Calculated properties

PBEsol+DMFT run on La3Mn2Sb3O14 (space group R-3m), Al substituting for Mn (8-fold site), 1 in 4 finished: maximum dynamically screened moment of a d shell in the paramagnetic state = 4.858 μ_B, maximum short-time (τ = 0) d-shell moment = 4.873 μ_B
PBEsol+DMFT run on CaPdTeO6 (space group P312, #149) finished: maximum dynamically screened moment of a d shell in the paramagnetic state = 0.027 μ_B, maximum short-time (τ = 0) d-shell moment = 1.099 μ_B
PBEsol+DMFT run on NbFeRh6 (space group P4/mmm, #123) finished: maximum dynamically screened moment of a d shell in the paramagnetic state = 2.716 μ_B, maximum short-time (τ = 0) d-shell moment = 2.917 μ_B
PBEsol+DMFT run on filled skutterudite CaFe4Sb12, silicon substituting for antimony (Si_Sb), site fraction 1/24 finished: maximum dynamically screened moment of a d shell in the paramagnetic state = 0.832 μ_B, maximum short-time (τ = 0) d-shell moment = 1.815 μ_B
PBEsol+DMFT run on Mn2FeSi (space group I4/mmm) finished: maximum dynamically screened moment of a d shell in the paramagnetic state = 2.952 μ_B, maximum short-time (τ = 0) d-shell moment = 3.247 μ_B
PBEsol+DMFT run on ScHfRuCo (space group F-43m), Rh substituting for Co, 1 in 8 finished: maximum dynamically screened moment of a d shell in the paramagnetic state = 0.309 μ_B, maximum short-time (τ = 0) d-shell moment = 1.460 μ_B
PBEsol+DMFT run on YMn2Ga2C (space group P4/mmm), neutral Mn vacancy, 24-atom cell finished: maximum dynamically screened moment of a d shell in the paramagnetic state = 1.927 μ_B, maximum short-time (τ = 0) d-shell moment = 2.598 μ_B
PBEsol+DMFT run on C40 CrSi2, tellurium substituting for silicon (Te_Si), site fraction 1/18 finished: maximum dynamically screened moment of a d shell in the paramagnetic state = 0.344 μ_B, maximum short-time (τ = 0) d-shell moment = 1.879 μ_B
PBEsol+DMFT run on CuCo2Sn2 (space group P2/c, #13), platinum substituting for cobalt (Pt_Co) (11-fold site), site fraction 1/12 finished: maximum dynamically screened moment of a d shell in the paramagnetic state = 0.299 μ_B, maximum short-time (τ = 0) d-shell moment = 1.387 μ_B
PBEsol+DMFT run on Ti4Mn3Fe (space group P4/mmm, #123), zirconium substituting for titanium (Zr_Ti) (next to 8 Mn), site fraction 1/16 finished: maximum dynamically screened moment of a d shell in the paramagnetic state = 0.931 μ_B, maximum short-time (τ = 0) d-shell moment = 2.201 μ_B
PBEsol+DMFT run on ScCr2Te4 (space group C2/m, #12) finished: maximum dynamically screened moment of a d shell in the paramagnetic state = 3.750 μ_B, maximum short-time (τ = 0) d-shell moment = 3.915 μ_B
PBEsol+DMFT run on Pt2NiGa (space group P4/mmm, #123) finished: maximum dynamically screened moment of a d shell in the paramagnetic state = 0.328 μ_B, maximum short-time (τ = 0) d-shell moment = 1.042 μ_B
PBEsol+DMFT run on MnMoP2 (space group P63/mmc, #194) finished: maximum dynamically screened moment of a d shell in the paramagnetic state = 1.265 μ_B, maximum short-time (τ = 0) d-shell moment = 2.222 μ_B, quasiparticle mass renormalisation = 2.892
PBEsol+DMFT run on Ti2CrIr (space group Fm-3m, #225), vanadium substituting for chromium, doped with 12.5% vanadium finished: maximum dynamically screened moment of a d shell in the paramagnetic state = 1.873 μ_B, maximum short-time (τ = 0) d-shell moment = 2.514 μ_B
PBEsol+DMFT run on anti-ReO3 Cu3N, chromium substituting for copper (Cr_Cu), doped with 8.33% chromium finished: maximum dynamically screened moment of a d shell in the paramagnetic state = 4.506 μ_B, maximum short-time (τ = 0) d-shell moment = 4.564 μ_B
PBEsol+DMFT run on Fe2CoSnN (space group P4/mmm, #123) finished: maximum dynamically screened moment of a d shell in the paramagnetic state = 1.360 μ_B, maximum short-time (τ = 0) d-shell moment = 2.116 μ_B